Computed values

HgCd2Se3 (Cc), Au on Hg's site by r2SCAN+rVV10, against HSE06's band edges => defect's acceptor level, above the valence-band top 0.64 eV, defect's deepest level, from the nearer band edge 0.30 eV, peak of the defect's emission 0.10 eV, defect's classical barrier to capture 0.01 eV
1T-TiTe2 (P-3m1) by DFT-r2SCAN => net moment 0.00 μB/atom